Computed values

bare W(110) surface, surface W atom (bonded to 10 W, and to C of the adsorbate; level with the adsorbate-free surface's top heavy atom) beside intact adsorbed HCOOH, coverage 0.88 per nm²; PBEsol ΔSCF on r2SCAN+rVV10 geometries (remark: its lab check passed, but had no case like this); core-level W 4f7/2 binding energy (from the Fermi level, calibrated to one measured line): 31.09 eV; core-level W 4f7/2 binding-energy shift (relative to the substrate's own line): -0.30 eV